DFT results

Compound & System & Method & Remark & Film energy relative to the polar orthorhombic phase (Pca2_1) film [meV per formula unit] \\
\hline
vacancy-compensated Nd-doped HfO2 in the antipolar Pbca structure, 6.25% Nd on cation sites, 1.56% V_O on O sites & polar-phase (111) in-plane lattice, ε∥ = -2%, this phase in its lowest-energy epitaxial orientation, single quasirandom Hf30Nd2O63 supercell & LDA & not checked against measurements & -10.4 \\
monoclinic P21/c HfO2 doped with 6.25% Ti on the cation sites & polar-phase (001) in-plane lattice, ε∥ = +1%, this phase in its lowest-energy epitaxial orientation, single quasirandom Hf30Ti2O64 supercell & r²SCAN+rVV10 & not checked against measurements & -43.2 \\
tetragonal (P42/nmc) HfO2 with Sc on 6.25% of the cation sites and compensating vacancies on 1.56% of the O sites & clamped to the polar phase's (111) plane at -3% biaxial strain, in its own lowest orientation, one quasi-random Hf30Sc2O63 cell & LDA & the same calculation in r2SCAN+rVV10 missed its lab check; the tetragonal cell is distorted, and is tetragonal only on average & -31.7 \\
O-deficient t-HfO2 (P42/nmc) with 1.56% of O sites vacant and uncompensated & epitaxially matched to polar-phase (001) at 0% in-plane biaxial strain, oriented to minimize its own energy, Hf32O63 cell & LDA & the same calculation in r2SCAN+rVV10 missed its lab check & 74.7 \\
antipolar Pbca-ZrO2 with 6.25% of the host cations replaced by tin & polar-phase (001) in-plane lattice, ε∥ = -2%, this phase in its lowest-energy epitaxial orientation, single quasirandom Zr30Sn2O64 supercell & HSE06 on r²SCAN+rVV10 geometries & not checked against measurements & -27.8 \\
polar orthorhombic (Pca21) Hf0.5Zr0.5O2 with Y on 12.5% of the cation sites and compensating vacancies on 3.12% of the O sites & clamped to the polar phase's (111) plane at -2% biaxial strain, in its own lowest orientation, one quasi-random Hf14Zr14Y4O62 cell & HSE06 on r²SCAN+rVV10 geometries & not checked against measurements & -0.4 \\
vacancy-compensated Ga-doped ZrO2 in the antipolar Pbca structure, 6.25% Ga on cation sites, 1.56% V_O on O sites & polar-phase (001) in-plane lattice, ε∥ = -1%, this phase in its lowest-energy epitaxial orientation, single quasirandom Zr30Ga2O63 supercell & r²SCAN+rVV10 & not checked against measurements & -1.8 \\
polar orthorhombic (Pca21) HfO2 with La on 6.25% of the cation sites and compensating vacancies on 1.56% of the O sites & clamped to the polar phase's (111) plane at -2% biaxial strain, in its own lowest orientation, one quasi-random Hf30La2O63 cell & PBEsol & not checked against measurements & -1.0 \\
vacancy-compensated Be-doped Hf0.5Zr0.5O2 in the antipolar Pbca structure, 3.12% Be on cation sites, 1.56% V_O on O sites & polar-phase (111) in-plane lattice, ε∥ = -2%, this phase in its lowest-energy epitaxial orientation, single quasirandom Zr16Hf15BeO63 supercell & r²SCAN & not checked against measurements & -14.1 \\
vacancy-compensated Y-doped HfO2 in the antipolar Pbca structure, 6.25% Y on cation sites, 1.56% V_O on O sites & polar-phase (111) in-plane lattice, ε∥ = +3%, this phase in its lowest-energy epitaxial orientation, single quasirandom Hf30Y2O63 supercell & LDA & not checked against measurements & -3.8 \\
polar orthorhombic HfO2 (space group Pca2_1) with 6.25% of the cations replaced by Y and 6.25% by Nb & polar-phase (001) in-plane lattice, ε∥ = 0%, this phase in its lowest-energy epitaxial orientation, single quasirandom Hf28Y2Nb2O64 supercell & PBEsol & not checked against measurements & 0.0 \\
Y,Ta:Hf0.5Zr0.5O2, orthorhombic Pbcn, 6.25% Y + 6.25% Ta on cation sites & polar-phase (001) in-plane lattice, ε∥ = 0%, this phase in its lowest-energy epitaxial orientation, single quasirandom Hf14Zr14Y2Ta2O64 supercell & r²SCAN+rVV10 & not checked against measurements & 93.9 \\
tetragonal P42/nmc ZrO2 with Ba substituting 6.25% of the cation sites and charge-compensating vacancies on 3.12% of the O sites & polar-phase (111) in-plane lattice, ε∥ = -2%, this phase in its lowest-energy epitaxial orientation, single quasirandom Zr30Ba2O62 supercell & r²SCAN & the same calculation in r2SCAN+rVV10 missed its lab check; the tetragonal cell is distorted, and is tetragonal only on average & -20.4 \\
antipolar Pbca-HfO2 with 6.25% of the host cations replaced by tin & polar-phase (001) in-plane lattice, ε∥ = -2%, this phase in its lowest-energy epitaxial orientation, single quasirandom Hf30Sn2O64 supercell & PBEsol & not checked against measurements & -42.7 \\
antipolar orthorhombic (Pbca) HfO2 with Sc on 12.5% of the cation sites and compensating vacancies on 3.12% of the O sites & clamped to the polar phase's (111) plane at 0% biaxial strain, in its own lowest orientation, one quasi-random Hf28Sc4O62 cell & HSE06 on r²SCAN+rVV10 geometries & not checked against measurements & -4.2 \\
In-doped monoclinic HfO2 (P21/c) with In on 6.25% of cation sites and charge-compensating vacancies on 1.56% of O sites & polar-phase (001) in-plane lattice, ε∥ = 0%, this phase in its lowest-energy epitaxial orientation, single quasirandom Hf30In2O63 supercell & r²SCAN+rVV10 & not checked against measurements & -36.6 \\
Al-doped monoclinic HfO2 (P21/c) with Al on 12.5% of cation sites and charge-compensating vacancies on 3.12% of O sites & polar-phase (111) in-plane lattice, ε∥ = 0%, this phase in its lowest-energy epitaxial orientation, single quasirandom Hf28Al4O62 supercell & r²SCAN+rVV10 & not checked against measurements; a more distorted form of the stress-free polar phase is lower & -15.8 \\
Al/Ta co-doped tetragonal ZrO2 (P42/nmc) with 6.25% Al and 6.25% Ta on the cation sites & polar-phase (001) in-plane lattice, ε∥ = 0%, this phase in its lowest-energy epitaxial orientation, single quasirandom Zr28Al2Ta2O64 supercell & PBEsol & the same calculation in r2SCAN+rVV10 missed its lab check & 8.8 \\
polar Pca2₁ ZrO2 containing La on 6.25% of cation sites together with compensating O-site vacancies on 1.56% of O sites & polar-phase (001) in-plane lattice, ε∥ = +1%, this phase in its lowest-energy epitaxial orientation, single quasirandom Zr30La2O63 supercell & LDA & not checked against measurements & -5.0 \\
tetragonal (P42/nmc) Hf0.5Zr0.5O2 with Er on 6.25% of the cation sites and compensating vacancies on 1.56% of the O sites & clamped to the polar phase's (111) plane at +2% biaxial strain, in its own lowest orientation, one quasi-random Hf15Zr15Er2O63 cell & HSE06 on r²SCAN+rVV10 geometries & the same calculation in r2SCAN+rVV10 missed its lab check; the tetragonal cell is distorted, and is tetragonal only on average & 11.5 \\
monoclinic (P21/c) Hf0.5Zr0.5O2 with Ba on 6.25% of the cation sites and compensating vacancies on 3.12% of the O sites & clamped to the polar phase's (001) plane at +2% biaxial strain, in its own lowest orientation, one quasi-random Hf15Zr15Ba2O62 cell & LDA & not checked against measurements & -29.7 \\
antipolar orthorhombic (Pbca) HfO2 with Al on 6.25% of the cation sites and Nb on 6.25% of the cation sites & clamped to the polar phase's (001) plane at 0% biaxial strain, in its own lowest orientation, one quasi-random Hf28Al2Nb2O64 cell & LDA & not checked against measurements & 3.0 \\
non-polar orthorhombic (Pbcn) HfO2 with La on 6.25% of the cation sites and Nb on 6.25% of the cation sites & clamped to the polar phase's (001) plane at -2% biaxial strain, in its own lowest orientation, one quasi-random Hf28La2Nb2O64 cell & PBEsol & not checked against measurements & 13.7 \\
monoclinic P21/c phase of ZrO2 with 1.56% uncompensated vacancies on the O sublattice & epitaxially matched to polar-phase (111) at +2% in-plane biaxial strain, oriented to minimize its own energy, Zr32O63 cell & LDA & not checked against measurements & -13.9 \\